Computed values

Formula; Symmetry; Theory; Highest spin magnetic moment among all atomic sites [Bohr magnetons]; expt.
CsVAs2O8; C2/m; r2SCAN meta-GGA; 0.000; -
Mn3O8ScZn; #186; PBE+U; 3.490; -
fluorite-type O2Tb; -; DFT (PBE); 6.141; ordered moment = 6.25 μB (for Tb)
Ni2O8Si2Sr; #164; r2SCAN meta-GGA; 2.020; -